Simulation summary

ωB97X-D3(BJ) run on gaseous Se(OMe)2, name: dimethoxoselenium finished: central atom–ligand distance d(Se–O) = 1.774 Å, angle O-Se-O = 100 deg